amorphous Si3N4 with 4.3 NH2 and 4.3 NH per nm², RuO4 adsorbed on a full inhibitor layer of methanesulfonic acid (bound by MeSO3H + NH2* → CH3SO3* + NH3; 3.4 per nm²), less one molecule per cell,, 1.16 nm² cell, gas at 10 Pa by transition-state theory on optB88-vdW//r2SCAN+rVV10 (remark: not checked against measurements; one patch of a glass that a learned potential made; the slab has a lower form; with estimated vibrations) → log10 of the fractional coverage of physisorbed or chemisorbed intact molecules in equilibrium with the gas at 250 °C, not counting reactions -4.6
non-crystalline SiO2 with 4.1 surface OH groups per square nanometer, tricarbonyl(cycloheptatriene)molybdenum adsorbed on a full inhibitor layer of (dimethylamino)trimethylsilane (bound by SiMe3(NMe2) + H* → SiC3H9* + C2H7N; 2.8 per nm²), less one molecule per cell,, surface cell area 1.45 nm², p = 10 Pa by transition-state theory on rev-vdW-DF2//r2SCAN+rVV10 (remark: not checked against measurements; one patch of a glass that a learned potential made; the slab has a lower form; with estimated vibrations) → log10 of the fractional coverage of physisorbed or chemisorbed intact molecules in equilibrium with the gas at 250 °C, not counting reactions -8.2
non-crystalline Al2O3 with 7.2 surface OH groups per square nanometer, HfCl4 adsorbed on a full inhibitor layer of bis(dimethylamino)dimethylsilane (bound by SiMe2(NMe2)2 + H* → SiC4H12N* + C2H7N; 1.8 per nm²), less one molecule per cell,, surface cell area 1.11 nm², p = 10 Pa by transition-state theory on ωB97M-V//r2SCAN+rVV10 (remark: not checked against measurements; one patch of a glass that a learned potential made; the slab has a lower form; with estimated vibrations) → log10 of the fractional coverage of physisorbed or chemisorbed intact molecules in equilibrium with the gas at 250 °C, not counting reactions 0.0
clean W(110) surface, MoCl5 adsorbed on a full inhibitor layer of trimethylamine (bound by NMe3 → C3H8N* + ½ H2; 3.4 per nm²), less one molecule per cell,, surface cell area 1.48 nm², p = 10 Pa by transition-state theory on r2SCAN+rVV10 (remark: not checked against measurements; with estimated vibrations) → log10 of the fractional coverage of physisorbed or chemisorbed intact molecules in equilibrium with the gas at 400 °C, not counting reactions 0.0
clean Mo(110) surface, MoOCl4 adsorbed on a full inhibitor layer of butanethiol (bound by BuSH → C4H9S* + ½ H2; 5.9 per nm²), surface cell area 1.54 nm², p = 10 Pa by transition-state theory on r2SCAN+rVV10 (remark: not checked against measurements; each molecule is taken to wait as the bound ion; it binds more strongly between the inhibitors; the adsorbed precursor is ionized, so this holds only at about one per cell; with estimated vibrations) → log10 of the fractional coverage of physisorbed or chemisorbed intact molecules in equilibrium with the gas at 400 °C, not counting reactions 0.0
clean Ru(0001) surface, (cyclopentadienyl)tris(dimethylamido)hafnium adsorbed on a full inhibitor layer of bis(dimethylamino)dimethylsilane (bound by SiMe2(NMe2)2 → SiC6H17N2* + ½ H2; 1.9 per nm²), less one molecule per cell,, surface cell area 1.57 nm², p = 10 Pa by transition-state theory on optB88-vdW//r2SCAN+rVV10 (remark: not checked against measurements; with estimated vibrations) → log10 of the fractional coverage of physisorbed or chemisorbed intact molecules in equilibrium with the gas at 250 °C, not counting reactions -3.8
bare (100) face of TiN, MoCl5 adsorbed on a full inhibitor layer of aniline (bound by aniline → C6H6N* + ½ H2; 4.5 per nm²), less one molecule per cell,, surface cell area 1.78 nm², p = 10 Pa by transition-state theory on rev-vdW-DF2//r2SCAN+rVV10 (remark: not checked against measurements; the adsorbed precursor is ionized, so this holds only at about one per cell; with estimated vibrations) → log10 of the fractional coverage of physisorbed or chemisorbed intact molecules in equilibrium with the gas at 400 °C, not counting reactions -5.3
non-crystalline HfO2 with 6.7 surface OH groups per square nanometer, (cyclopentadienyl)tris(dimethylamido)hafnium adsorbed on a full inhibitor layer of methanethiol (bound by MeSH + OH* → CH3S* + H2O; 3.3 per nm²), less one molecule per cell,, surface cell area 1.19 nm², p = 10 Pa by transition-state theory on rev-vdW-DF2//r2SCAN+rVV10 (remark: not checked against measurements; one patch of a glass that a learned potential made; with estimated vibrations) → log10 of the fractional coverage of physisorbed or chemisorbed intact molecules in equilibrium with the gas at 250 °C, not counting reactions -6.1
Cl-passivated Si(100)-2×1 with each dimer atom bonded to one Cl, SnCl4 adsorbed, surface cell area 1.18 nm², p = 10 Pa by transition-state theory on rev-vdW-DF2//r2SCAN+rVV10 (remark: not checked against measurements) → log10 of the fractional coverage of physisorbed or chemisorbed intact molecules in equilibrium with the gas at 250 °C, not counting reactions -10.1
clean Co(0001) surface, tricarbonyl(2,3-dimethylbutadiene)ruthenium adsorbed, surface cell area 0.84 nm², p = 10 Pa by transition-state theory on optB88-vdW//r2SCAN+rVV10 (remark: not checked against measurements) → log10 of the fractional coverage of physisorbed or chemisorbed intact molecules in equilibrium with the gas at 250 °C, not counting reactions 0.0
Cu2O(100) with 5.6 bridging OH per nm² (a model of copper's native oxide), tetrakis(dimethylamido)hafnium adsorbed on a full inhibitor layer of acetic acid (bound by AcOH + OH* → C2H3O2* + H2O; 5.6 per nm²), 1.43 nm² cell, gas at 10 Pa by transition-state theory on r2SCAN+rVV10 (remark: not checked against measurements; with estimated vibrations) → log10 of the fractional coverage of physisorbed or chemisorbed intact molecules in equilibrium with the gas at 250 °C, not counting reactions -14.4
non-crystalline Ta2O5 with 4.7 surface OH groups per square nanometer, HfCl4 adsorbed on a full inhibitor layer of acetic acid (bound by AcOH + OH* → C2H3O2* + H2O; 3.9 per nm²), surface cell area 1.27 nm², p = 10 Pa by transition-state theory on r2SCAN+rVV10 (remark: not checked against measurements; one patch of a glass that a learned potential made; the slab has a lower form; with estimated vibrations) → log10 of the fractional coverage of physisorbed or chemisorbed intact molecules in equilibrium with the gas at 250 °C, not counting reactions 0.0
non-crystalline TiO2 with 4.1 surface OH groups per square nanometer, tricarbonyl(trimethylenemethane)ruthenium adsorbed on a full inhibitor layer of butylphosphonic acid (bound by BuPO3H2 + OH* → PC4H10O3* + H2O; 3.4 per nm²), surface cell area 1.46 nm², p = 10 Pa by transition-state theory on ωB97M-V//r2SCAN+rVV10 (remark: not checked against measurements; one patch of a glass that a learned potential made; with estimated vibrations) → log10 of the fractional coverage of physisorbed or chemisorbed intact molecules in equilibrium with the gas at 250 °C, not counting reactions -6.8
clean Pt(111) surface, MoO2Cl2 adsorbed on a full inhibitor layer of 3-hexyne (bound by hexyne → C6H9* + ½ H2; 3.0 per nm²), less one molecule per cell,, surface cell area 1.67 nm², p = 10 Pa by transition-state theory on rev-vdW-DF2//r2SCAN+rVV10 (remark: not checked against measurements; with estimated vibrations) → log10 of the fractional coverage of physisorbed or chemisorbed intact molecules in equilibrium with the gas at 400 °C, not counting reactions -5.4
clean Cu(100) surface, butanethiol adsorbed, surface cell area 1.01 nm², p = 10 Pa by transition-state theory on optB88-vdW//r2SCAN+rVV10 (remark: not checked against measurements) → log10 of the fractional coverage of physisorbed or chemisorbed intact molecules in equilibrium with the gas at 250 °C, not counting reactions -3.2
hydroxylated monoclinic ZrO2(-111), with 4.5 bridging OH per nm², carrying the product of Mo(CO)6 → Mo(CO)5* + CO, H2 adsorbed, surface cell area 1.33 nm², p = 10 Pa by transition-state theory on r2SCAN+rVV10 (remark: not checked against measurements) → log10 of the fractional coverage of physisorbed or chemisorbed intact molecules in equilibrium with the gas at 250 °C, not counting reactions -7.9